First-principles data

formula, symmetry, functional, result
K2PdPt2Se4, Fmmm, r²SCAN+rVV10, "m*_DOS,e 1.22 m_0; lightest principal electron mass 0.28 m_0; maximum directional electron effective mass 2.52 m_0; vertical energy gap from the conduction band edge to the next band up 0.75 eV; m*_DOS,h 0.74 m_0; mh* along the lightest direction 0.36 m_0"
AgMgInBr6, R3, DFT (r2SCAN), "m*_DOS,e 0.57 m_0; lightest principal electron mass 0.58 m_0; maximum directional electron effective mass 0.73 m_0; vertical energy gap from the conduction band edge to the next band up 2.19 eV; r²SCAN hole DOS mass mdh 17.83 m_0; mh* along the lightest direction 6.32 m_0"
tetragonal Au2BaS2, "I41/amd, no. 141", r²SCAN+rVV10, "m*_DOS,e 0.81 m_0; lightest principal electron mass 0.29 m_0; maximum directional electron effective mass 0.55 m_0; vertical energy gap from the conduction band edge to the next band up 0.00 eV; m*_DOS,h 1.96 m_0; mh* along the lightest direction 0.59 m_0"
Na2ZrTeO6, P21/c, DFT (r2SCAN), "m*_DOS,e 0.99 m_0; lightest principal electron mass 0.53 m_0; maximum directional electron effective mass 0.56 m_0; vertical energy gap from the conduction band edge to the next band up 0.93 eV; m*_DOS,h 5.97 m_0; mh* along the lightest direction 3.65 m_0"
CaSc2O4, Fd-3m, DFT (r2SCAN), "m*_DOS,e 1.47 m_0; lightest principal electron mass 0.93 m_0; maximum directional electron effective mass 0.93 m_0; vertical energy gap from the conduction band edge to the next band up 0.00 eV; m*_DOS,h 7.61 m_0; mh* along the lightest direction 1.88 m_0"
orthorhombic CdCa2SrO4, "Cmmm, no. 65", DFT (r2SCAN), "m*_DOS,e 0.347 m_0; lightest principal electron mass 0.345 m_0; maximum directional electron effective mass 0.359 m_0; vertical energy gap from the conduction band edge to the next band up 1.16 eV; m*_DOS,h 4.673 m_0; mh* along the lightest direction 0.851 m_0"
monoclinic Si3P2, "C2/m, no. 12", DFT (r2SCAN), "m*_DOS,e 0.45 m_0; lightest principal electron mass 0.17 m_0; maximum directional electron effective mass 2.34 m_0; vertical energy gap from the conduction band edge to the next band up 1.08 eV; m*_DOS,h 0.61 m_0; mh* along the lightest direction 0.20 m_0"
tetragonal Ta2BaLi2O7, "I4/mmm, no. 139", DFT (r2SCAN), "m*_DOS,e 1.18 m_0; lightest principal electron mass 0.31 m_0; vertical energy gap from the conduction band edge to the next band up 0.09 eV; m*_DOS,h 3.61 m_0; mh* along the lightest direction 2.00 m_0; largest principal effective mass of holes 5.71 m_0"
cubic CrMnTlCl6, "F-43m, no. 216", r²SCAN+U+rVV10, "m*_DOS,e 0.85 m_0; minimum interband spacing to the next-higher band over near-edge electron states 1.33 eV; lightest principal electron mass 0.65 m_0; maximum directional electron effective mass 0.65 m_0; vertical energy gap from the conduction band edge to the next band up 1.55 eV; m*_DOS,h 6.90 m_0"
orthorhombic PbK2O3, "Cmc21, no. 36", DFT (r2SCAN), "m*_DOS,e 0.527 m_0; lightest principal electron mass 0.397 m_0; maximum directional electron effective mass 0.64 m_0; smallest vertical energy difference between the electron band and the next band near the CB edge 2.05 eV; m*_DOS,h 12.078 m_0; mh* along the lightest direction 4.553 m_0"
rhombohedral InZn2SbO6, "R3, no. 146", DFT (r2SCAN), "m*_DOS,e 0.23 m_0; lightest principal electron mass 0.23 m_0; maximum directional electron effective mass 0.24 m_0; vertical energy gap from the conduction band edge to the next band up 4.57 eV; m*_DOS,h 8.28 m_0; mh* along the lightest direction 3.31 m_0"
KAgO2, Cmcm, DFT (r2SCAN), "m*_DOS,e 2.81 m_0; lightest principal electron mass 0.68 m_0; maximum directional electron effective mass 5.08 m_0; vertical energy gap from the conduction band edge to the next band up 0.04 eV; m*_DOS,h 4.42 m_0; mh* along the lightest direction 1.39 m_0"
trigonal Ge2Te3Br4, "P-3m1, no. 164", r²SCAN+D4, "m*_DOS,e 0.41 m_0; minimum interband spacing to the next-higher band over near-edge electron states 0.03 eV; lightest principal electron mass 0.27 m_0; maximum directional electron effective mass 1.65 m_0; vertical energy gap from the conduction band edge to the next band up 0.17 eV; m*_DOS,h 3.89 m_0"
GaGeSe, P-3m1, DFT (r2SCAN), "m*_DOS,e 0.10 m_0; lightest principal electron mass 0.08 m_0; maximum directional electron effective mass 0.13 m_0; vertical energy gap from the conduction band edge to the next band up 1.26 eV; m*_DOS,h 1.55 m_0; mh* along the lightest direction 0.34 m_0"
orthorhombic Sn3OS2, "Cmcm, no. 63", r²SCAN+rVV10, "m*_DOS,e 0.41 m_0; lightest principal electron mass 0.23 m_0; maximum directional electron effective mass 0.57 m_0; vertical energy gap from the conduction band edge to the next band up 0.87 eV; m*_DOS,h 1.17 m_0; mh* along the lightest direction 0.14 m_0"
rhombohedral Au3K2RbSb2, "R-3m, no. 166", r²SCAN+rVV10, "m*_DOS,e 0.31 m_0; lightest principal electron mass 0.16 m_0; maximum directional electron effective mass 1.43 m_0; vertical energy gap from the conduction band edge to the next band up 0.86 eV; m*_DOS,h 2.41 m_0; mh* along the lightest direction 0.26 m_0"
InSnSeBr, Pmn21, DFT (r2SCAN), "m*_DOS,e 0.38 m_0; lightest principal electron mass 0.14 m_0; maximum directional electron effective mass 0.45 m_0; vertical energy gap from the conduction band edge to the next band up 0.99 eV; m*_DOS,h 1.01 m_0; mh* along the lightest direction 0.23 m_0"
ZnIn2Se4, R3m, r²SCAN+rVV10, "m*_DOS,e 0.09 m_0; lightest principal electron mass 0.10 m_0; maximum directional electron effective mass 0.11 m_0; vertical energy gap from the conduction band edge to the next band up 1.48 eV; m*_DOS,h 2.16 m_0; mh* along the lightest direction 0.50 m_0"
monoclinic AsSI, "P21/c, no. 14", r²SCAN+rVV10, "m*_DOS,e 1.58 m_0; lightest principal electron mass 0.99 m_0; maximum directional electron effective mass 3.39 m_0; vertical energy gap from the conduction band edge to the next band up 0.29 eV; m*_DOS,h 2.94 m_0; mh* along the lightest direction 1.17 m_0"
rock salt CaSe, -, DFT (r2SCAN), "m*_DOS,e 1.036 m_0; lightest principal electron mass 0.409 m_0; maximum directional electron effective mass 0.409 m_0; vertical energy gap from the conduction band edge to the next band up 3.06 eV; m*_DOS,h 1.497 m_0; mh* along the lightest direction 0.773 m_0"
trigonal Ag2SeO4, "P31m, no. 157", DFT (r2SCAN), "m*_DOS,e 0.44 m_0; lightest principal electron mass 0.32 m_0; maximum directional electron effective mass 0.90 m_0; vertical energy gap from the conduction band edge to the next band up 4.07 eV; r²SCAN hole DOS mass mdh 5.72 m_0; mh* along the lightest direction 0.96 m_0"
monoclinic V2PtBaO8, "C2/m, no. 12", DFT (r2SCAN), "m*_DOS,e 3.40 m_0; lightest principal electron mass 1.11 m_0; maximum directional electron effective mass 9.94 m_0; vertical energy gap from the conduction band edge to the next band up 0.47 eV; m*_DOS,h 6.26 m_0; mh* along the lightest direction 1.17 m_0"
tetragonal PbNaSeBr, "P4/nmm, no. 129", DFT (r2SCAN), "m*_DOS,e 1.16 m_0; lightest principal electron mass 0.15 m_0; maximum directional electron effective mass 6.79 m_0; vertical energy gap from the conduction band edge to the next band up 0.20 eV; m*_DOS,h 1.38 m_0; mh* along the lightest direction 0.14 m_0"
beta-MnS, F-43m, r²SCAN+rVV10, "m*_DOS,e 1.09 m_0; lightest principal electron mass 1.12 m_0; maximum directional electron effective mass 1.12 m_0; vertical energy gap from the conduction band edge to the next band up 0.81 eV; m*_DOS,h 8.86 m_0; mh* along the lightest direction 3.77 m_0"